Task: estimate the r2SCAN result for hexagonal Ba3BO3P (space group P6_3/mmc, hexagonal).
Answer: total magnetic moment per atom 0.0 μB/atom

Q: What does r2SCAN+U give for triclinic Ni12Mg11CuO24 (space group P-1, triclinic)?
A: The total magnetic moment per atom is 0.0 μB/atom.